Simulation summary

Q: What does DFT-r2SCAN give for Ru2Rh3Pt4 (C2/m)?
A: The plasma frequency is 5.30 eV, the rms Fermi velocity is 3.61 ×10⁵ m/s, the resistivity times mean free path is 6.92 ×10⁻¹⁶ Ω m², the lowest plasma frequency is 4.87 eV, the highest plasma frequency is 5.51 eV and the resistivity times mean free path along best axis is 6.29 ×10⁻¹⁶ Ω m².

Q: What does r2SCAN+U shifted to the HSE06 gap give for Sr2LaWO6 (P-1)?
A: The refractive index at long wavelengths is 2.27, the electronic permittivity is 5.16, the refractive index at 589 nm is 2.13, the birefringence at long wavelengths is 0.094, the birefringence at 589 nm is 0.082 and the onset of direct absorption at 1 per μm is 0.98 eV.

Task: estimate the DFT-r2SCAN result for SrCa2IrO5 (Immm).
Answer: largest spin moment within a sphere 0.27 μB

Task: estimate the r2SCAN+rVV10 result for Eu2SeBr2 (P-3m1).
Answer: electron mass (in the ab plane) 0.40 m_e and electron mass (along c) 0.75 m_e

Task: estimate the r2SCAN with spin–orbit coupling result for Rb2LiLuF6 (Fm-3m).
Answer: valence spin splitting 0.00 meV, valence spin splitting coefficient α 0.00 eV Å, conduction spin splitting 0.00 meV and conduction spin splitting coefficient α 0.00 eV Å

Task: estimate the DFT-r2SCAN result for ABW-type RbAlSiO4.
Answer: electron density of states mass 0.47 m_e, effective density of conduction states at 300 K 8e+18 per cm³, distance to the next conduction band 1.77 eV, hole mass 3.9 m_e, hole density of states mass 5.3 m_e and effective density of valence states at 300 K 3e+20 per cm³

Q: What does DFT-r2SCAN give for BaMg9Au2 (I4_1/amd)?
A: The width of hyperbolic range is 0.00 eV and the mean interband ε2 from 800 to 2500 nm is 55.

Q: What does DFT-r2SCAN give for Nb2B (I4/mcm)?
A: The mean interband ε2 from 800 to 2500 nm is 39.